DFT results

Within r2SCAN+rVV10, perovskite-phase SrTiO3 with Na occupying 2 of the Sr sites and Ta occupying 2 of the Ti sites in 8 formula units (1 SQS cell, stress = 0) (remark: not checked against measurements) is found to have an energy relative to 0.75 perovskite SrTiO3 + 0.25 perovskite NaTaO3 of 66.8 meV per formula unit.